| compound | case | functional | remark | result |
|---|---|---|---|---|
| an isolated pair of neutral Sc and Te atoms | lowest electronic state found, spin-unrestricted | scalar-relativistic r²SCAN | spin-contaminated, so the true ground state's may differ | difference between the numbers of majority- and minority-spin electrons at 0.3 Å 1; difference between the numbers of majority- and minority-spin electrons at 1.4 Å 1 |
| otherwise Cl-covered Ge(001)-2×1 | reaction SiH4(g) → SiH3* + H* (dissociative adsorption) at the two atoms of one dimer (bare Ge and bare Ge), 2.56 nm² cell | r²SCAN+rVV10 | - | new Si-Ge bond length in the product 2.40 Å; new H-Ge bond length in the product 1.53 Å |
| orthorhombic antipolar HfO2 (space group No. 61, Pbca) containing cobalt on 3.12% of its cation sites and charge-balancing oxygen vacancies on 1.56% of its O sites | zero stress, one Hf31CoO63 special quasirandom structure (SQS) | r2SCAN meta-GGA | not checked against measurements | shortest pseudocubic lattice parameter 5.003 Å; intermediate-length cell edge in the pseudocubic setting 5.072 Å; longest pseudocubic axis 5.223 Å |
| ruthenium cluster (3 atoms) on SiO2 (α-cristobalite, (101) surface, 4.9 Si-CH3 per nm²) | energetically preferred 3D or upright adsorption geometry | r²SCAN+rVV10 | - | minimum Ru-Ru interatomic distance in the cluster 2.34 Å; d_min to surface O 2.40 Å; net atomic charge summed over the cluster, Bader method 0.09 e; m_s of the cluster (Hirshfeld, net) 7.8 Bohr magnetons; E_adh, frozen free-cluster reference (positive = bound) 1.19 eV |
| H loss from cyclic CH(SiH3)CHCHCHCH* to cyclic CH(SiH2)CHCHCHCH* and adsorbed H on Si-terminated CoSi2(111) | - | RPBE//rev-vdW-DF2 | DFT didn't follow the whole path; the reactant is unbound in this method, so this means little | reaction barrier measured from the adsorbed reactant 0.75 eV |
| single Al-for-Si substitution 5.0 Å under the mixed Ni–Si termination of NiSi(010) | axis convention b < a < c | RPBE on rescaled rev-vdW-DF2 geometries | the same calculation in rev-vdW-DF2 missed its lab check on pure metals | substitutional energy of Al at the Si site (μ_Al and μ_Si from the pure solids) -0.04 eV |
| GaAs(110), with one OH on each top Ga and one H on each top As | Mo atom (in ClMoO2; bonded to 2 O and Cl, and to O of the surface) of the adsorbed product of the step O-H* + MoO2Cl2 → O-MoO2Cl* + HCl, coverage 0.74 per nm² | r²SCAN ΔSCF on r²SCAN+rVV10 geometries | its lab check passed, but had no case like this; the surface is metastable, as it has a lower form; its calibration, in a metal, may not carry over; the product may have lower forms; less sure, as electrons probably drifted into a level that the hole pulls down; functionals disagree widely; less sure for a transition metal in a compound | Mo 3d5/2 core ionization energy (relative to the vacuum level of the surface with no adsorbate, calibrated using one experimental peak) 236.79 eV |
| elementary step cyclo[C(CH2)CHCHCHCH]* → cyclo[C(CH2)CCHCHCH]* + H* over Si-terminated PtSi(011) (lattice parameters b < a < c) | - | optB88-vdW//rev-vdW-DF2 | the same calculation in rev-vdW-DF2 missed its lab check; only an estimate, as no saddle converged | reaction barrier measured from the adsorbed reactant 1.59 eV; transition-state energy relative to the gas-phase reactant -1.17 eV |
| an O vacancy with added NH near the interface of amorphous HfO2 on amorphous In2O3 | 2.4 Å into the amorphous In2O3 from interface 1 | HSE06 hybrid DFT | one site in one model; the passivant doesn't stay bonded at the defect; this method missed its lab check | one third of the trace of the 14N hyperfine tensor A, atom with the most spin, charge state +4 19.5 MHz |
| the reaction cyclo[C(CH(CH3)2)CHCH2C(CH3)CHCH]* → cymene* + H* on Ru(10-15) | cymene: p-cymene | optB88-vdW//rev-vdW-DF2 | not checked against measurements | ΔE_rxn (species adsorbed separately) -0.44 eV |
| CH3N(CH)CH on Ni(111) | - | rev-vdW-DF2 | this method missed its lab check | ΔE_f (vs. CH4(g), NH3(g), H2(g)) 3.36 eV |
| dissociation of gaseous IrF(CO)3 into IrF(CO)2 and CO | - | r²SCAN-D4//ωB97X-D3(BJ) | not checked against measurements | bond strength (BDE, 0 K) 1.49 eV |